DFT results

indium tellurate (In2TeO6) in #150
functional: G0W0 with the Bethe-Salpeter equation (from r2SCAN)
computed optical gap by G0W0 and the Bethe-Salpeter equation: 3.48 eV
energy of the lowest direct exciton by G0W0 and the Bethe-Salpeter equation: 3.48 eV
computed binding energy of the exciton that the optical gap counts: 0.22 eV